First-principles data

DFT-r2SCAN predicts that MoMnNi6 (P4/mmm) has a largest on-site spin moment (sphere-integrated) of 3.79 μB.
DFT-r2SCAN predicts that ScIr2O6 (P-31m) has a first-neighbor distance r(Ir–O) of 1.98 Å and a first-neighbor distance r(Sc–O) of 2.13 Å.
DFT-r2SCAN gives Ba6Au5As (Immm) a Vzz at the As nucleus of -0.72 ×10²¹ V/m², a η of the EFG at As of 0.20, an As NQCC (absolute value) of 5.38 MHz and a frequency of the uppermost As NQR line of 2.71 MHz.
DFT-r2SCAN predicts that the 155Gd Mössbauer spectrum of GdYbV2O8 (I-4m2) has a Gd Mössbauer isomer shift with respect to a source in SmPd3 of 0.58 mm/s, a quadrupole coupling eQV_zz at the Gd site of 4.00 mm/s, a Vzz at the Gd nucleus of 9.08 ×10²¹ V/m² and a η of the EFG at Gd of 0.01.
DFT-r2SCAN predicts that CsK2ZnH5 (I4/mcm) has an ab-plane hole mass of 2.7 m_e and a hole effective mass along the c axis of 0.51 m_e.
r2SCAN+rVV10 gives C7H7N3O2S (P-1) a B0 of 15 GPa.
DFT-r2SCAN gives V2Ir5Pd (Amm2) a DOS at the Fermi level of 0.51 per eV per atom.
DFT-r2SCAN gives Zr4Ru5Sn (P4/mmm) a calculated band gap Eg of 0.0 eV.
DFT-HSE06 predicts that YMg30CoO32 (P4/mmm) has a calculated band gap Eg of 2.3 eV.
r2SCAN+rVV10 predicts that C13H18ClNO2S (P-1) has an energy offset between the first and second valence bands of 0.02 eV.
r2SCAN+rVV10 predicts that CuCl5 (P2/m) has a Cu atomic magnetic moment μ(Cu) of 0.48 μB.
DFT-r2SCAN predicts that Tl4P2O7 (C2/c) has an average Bader volume per Tl atom of 32.6 Å3, an average Bader volume per P atom of 3.0 Å3 and an average Bader volume per O atom of 16.0 Å3.
r2SCAN+U gives MnZr2TaO8 (C2/m) an avg. spin mag. moment per Mn (own + induced) of 4 μB.
DFT-r2SCAN predicts that SrLaZn4 (Pmmm) has a ρλ product along the least favorable axis of 15.7 ×10⁻¹⁶ Ω m².
DFT-r2SCAN gives C15 TiFe2 (Fd-3m) an absorptive part of the interband relative permittivity at 3 eV of 17 and an absorptive part of the interband relative permittivity at 5 eV of 7.6.
DFT-r2SCAN gives SmIr2Si2 (I4/mmm) a mean imaginary part of the interband dielectric function from 800 to 2500 nm of 24.
DFT-r2SCAN predicts that CrPd6Zn (P4/mmm) has a first-neighbor distance r(Cr–Pd) of 2.74 Å, a first-neighbor distance r(Pd–Pd) of 2.74 Å and a first-neighbor distance r(Pd–Zn) of 2.74 Å.
DFT-r2SCAN predicts that Fe2Pt9Zn (P4/mmm) has an average Bader volume per Fe atom of 9.4 Å3, an average Bader volume per Pt atom of 16.4 Å3 and an average Bader volume per Zn atom of 9.8 Å3.
DFT-r2SCAN gives Rh3InAl2 (P4/mmm) a mean imaginary part of the interband dielectric function from 800 to 2500 nm of 22.
r2SCAN+rVV10 gives K3La2ScSe6 (C2/m) an energy offset between the first and second valence bands of 0.00 eV.
DFT-r2SCAN gives Fe15Ge (Cmmm) a total magnetic moment per atom of 2.4 Bohr magnetons per atom.
r2SCAN shifted to the HSE06 gap predicts that Ra2CmOsO6 (Fm-3m) has a long-wavelength index of refraction of 2.28, an electronic contribution to the dielectric constant of 5.19, a refractive index at 589 nm of 2.44, an absorption threshold for vertical transitions at α = 1 μm⁻¹ of 2.54 eV, a calculated absorption onset relative to the band gap of 0.78 eV and an absorption threshold for vertical transitions at α = 10 μm⁻¹ of 2.68 eV.
r2SCAN+U+rVV10 gives PbMgCrCl6 (Cc) a magnetic polarization J of 0.21 T.
r2SCAN+rVV10 gives Ba6P3O (Cmc21) a bulk modulus (K) of 29.8 GPa.